Q: What does RPBE on rescaled rev-vdW-DF2 geometries give for Ru in place of one Ta atom 4.6 Å below the Ta(110) surface (remark: the same calculation in rev-vdW-DF2 missed its lab check on pure metals)?
A: The substitution energy (Ru taken from solid Ru, Ta returned to solid Ta) is -1.14 eV.

Q: What does ωB97M-V//ωB97X-D3(BJ) give for the gas-phase dissociation AlCl2(OSiMe3)⁻ → AlCl2 + OSiMe3⁻ (remark: not checked against measurements)?
A: The dissociation energy at 0 K is 3.77 eV.

Task: estimate the PBE0-D3(BJ)/SMD//B3LYP-D4 result for the aq. reaction producing SiH3(OH) + GeBr(OH)3 from HBr + Ge(OH)3(OSiH3) (1 M in pure H2O, no dissociation, no explicit solvent waters) (remark: checked against only a few measurements).
Answer: Gibbs energy of reaction at 25 °C -36.7 kJ/mol

Q: What does LDA give for wz-Al0.75Sc0.25N:Ca,Si with 4.17% Ca and 4.17% Si as percentages of all cation sites (no applied stress, one SQS realization with cell contents Al32Sc12Si2Ca2N48, uniformly poled (one domain)) (remark: not checked against measurements)?
A: The piezoelectric constant e33 is 2.41 C/m², the piezoelectric constant e31 is -0.75 C/m², the piezoelectric constant e15 is -0.33 C/m² and the piezoelectric constant e31,f of a clamped film is -2.15 C/m².

Q: What does PBEsol give for InNiY [P-62m] (at the r2SCAN equilibrium geometry)?
A: The mean Fermi velocity is 3.83 ×10⁵ m/s.

Task: estimate the HSE06-D3(BJ)//r2SCAN+rVV10 result for the reaction P (adatom) + Si (top layer) → P (top layer) + Si (adatom) (incorporation of an adatom) on clean Si(001)-2×1, strained by −1.5% in its plane (2.29 nm² cell) (remark: not checked against measurements).
Answer: incorporation energy (negative if favourable) -0.42 eV

Q: What does LAK on r2SCAN geometries give for a Ga atom (with a share of the trapped electrons; neighbours O at 1.84, 1.92 and 1.92 Å; nearest metal Zn at 2.51 Å; 1.67 Å from the defect) at an O vacancy (charge 0; the missing O was bonded to 1 In, 2 Ga and 1 Zn; nearest metals Ga at 1.7 Å, Zn at 1.8 Å, In at 2.4 Å, Ga at 2.5 Å and Ga at 3.4 Å) in a-InGaZnO4 (low density, 5.53 g/cc) (remark: such values missed their lab check; a learned potential made the glass)?
A: The quadrupole coupling C_Q of ⁷¹Ga is 25.9 MHz and the field-gradient asymmetry η is 0.54.

Q: What does ωB97M-V//r2SCAN+rVV10 give for the reaction Ga(CH3)3* → Ga vacancy + Ga(CH3)3(g) at a top Ga atom (originally bonded to 5 F) on amorphous-state GaF3 (periodic surface cell, 1.39 nm² in area) (remark: not checked against measurements; a state may be metastable; one site of one small amorphous model)?
A: The desorption energy of the etch product is 1.97 eV.

Task: estimate the r2SCAN + transition-state theory with a kT/h prefactor result for O vacancy near the amorphous Al2O3/amorphous InGaZn4O7 interface (5.2 Å into the amorphous Al2O3 from interface 1, total charge +2, reaction: H in the O vacancy + H on a nearby anion → the vacancy + H2) (remark: one path at one site in one model; an end point may not be fully relaxed; may include a change elsewhere in the stack; more than one step, with one saddle converged; the products have a lower arrangement; not checked against measurements).
Answer: log10 of the zero-point-corrected reverse rate per second (at 125 °C) 9.1 and log10 of the zero-point-corrected reverse rate per second (at 400 °C) 10.9

Task: estimate the r2SCAN+rVV10 result for a free-standing (110) film of 6 cation layers cut from tetragonal (P42/nmc) ZrO2 (indexed on a 3.6 × 3.6 × 5.2 Å cell, with 1 NH3 taken up on each face per 26 Å² cell) (remark: not checked against measurements; it may have no barrier to the lower form; sensitive to the arrangement of H; only metastable).
Answer: mean bond length of NH2 bound to 2 cations (at the face with the higher vacuum level) 2.33 Å, mean Bader charge of NH2 bound to 2 cations (at the face with the higher vacuum level) -0.63 e, mean bond length of O bound to 2 cations (at the face with the higher vacuum level) 2.02 Å, mean Bader charge of O bound to 2 cations (at the face with the higher vacuum level) -1.26 e, mean bond length of O bound to 3 cations (at the face with the higher vacuum level) 2.15 Å and mean Bader charge of O bound to 3 cations (at the face with the higher vacuum level) -1.36 e

Task: estimate the PBEsol on HSE06 geometries result for a nearest-neighbor Ga_Si–V_Si pair in diamond cubic Si (charge -1, spin 1, about C3v symmetry, nucleus: Si with 4 Si at 2.36 to 2.37 Å, 3.97 Å from the atom with the most spin, mean of 6 alike).
Answer: net spin on the atom (in its Voronoi cell) 0.030 electrons

Q: What does transition-state theory on HSE06-D3(BJ)//r2SCAN+rVV10 give for the reaction Cl* + H* → HCl(g) (recombinative desorption; both atoms leave one Ge atom) with both atoms from the first of two neighbouring top atoms that aren't dimerised (GeH-Cl and GeH-H) on otherwise H-terminated Ge(001)-2×1 with −3.0% in-plane strain (slab model with a 2.41 nm² lateral cell) (remark: r2SCAN+rVV10 missed its lab check on barriers)?
A: The log10 of the rate constant of crossing the barrier in s⁻¹ (300 °C) is -2.8, the log10 of the rate constant of crossing the barrier in s⁻¹ (400 °C) is -0.3 and the log10 of the rate constant of crossing the barrier in s⁻¹ (500 °C) is 1.5.